Computed values

According to optB88-vdW//rev-vdW-DF2, the reaction Rh(acac)(cod)* → Rh(acac)* + cod* on Rh(111) precovered with 1.3 acac per nm² (1.57 nm² cell, acac: acetylacetonate, cod: 1,5-cyclooctadiene) (remark: the same calculation in rev-vdW-DF2 missed its lab check on clean surfaces' barriers) has an activation energy from the adsorbed reactant of 2.17 eV and a transition-state energy referenced to the vapour-phase reactant of -0.37 eV.